At the transition-state theory on r2SCAN+rVV10 (no better than guessing on published processes) level, the initial uptake of bis(cyclopentadienyl)ruthenium after the inhibitor aniline (100 Pa; a layer with a one-molecule gap in each cell wherever it stays) on bare (100) face of TiN vs. amorphous SiO₂ with 4.1 OH per nm² (precursor at 10 Pa) (remark: this method missed its lab check on sticking probabilities; first steps on ideal surfaces, not a film's selectivity; one patch of a glass that a learned potential made; the slab has a lower form; this approach missed its lab check on selectivity; uptake on TiN(100) is rough) shows a log10 of the uptake rate on TiN(100) over that on SiO2 (250 °C) of 12.4 and a log10 of the uptake rate on TiN(100) over that on SiO2 (350 °C) of 9.8.